Simulation summary

[DD-PBE0 on HSE06 geometries] wurtzite gallium nitride, Fe_Ga–V_N pair, charge +3, spin 5/2, about C3v symmetry, nucleus: Ga with 4 N at 1.91 to 2.00 Å and 1 Fe at 2.71 Å, 2.71 Å from the atom with the most spin, mean of 3 alike (remark: the sign means little, as η is near 1): nuclear quadrupole coupling constant (NQCC) of gallium-69 = 22.9 MHz
[DD-PBE0 on HSE06 geometries] InGaZnO4 in P2/m, Pt on Ga's site, Ga and Zn ordered in rows, charge +2, spin 1/2, about C1 symmetry, nucleus: Ga with 5 O at 1.85 to 2.17 Å, 3.45 Å from the atom with the most spin: nuclear quadrupole coupling constant (NQCC) of gallium-69 = 21.8 MHz, site spin magnetisation (Voronoi-cell integration) = 0.009 electrons